DFT results

SiGe₂N₄ [I-42d, #122] / r2SCAN+D3(BJ) (remark: doubtful: it includes the strain energy of another functional's geometry) / formation energy referenced to the I-43d phases of Si₃N₄ and Ge₃N₄ -4.069 meV per atom
Si₅GeN₈ [I-4, #82] / LDA / formation energy referenced to the I-43d phases of Si₃N₄ and Ge₃N₄ 1.855 meV per atom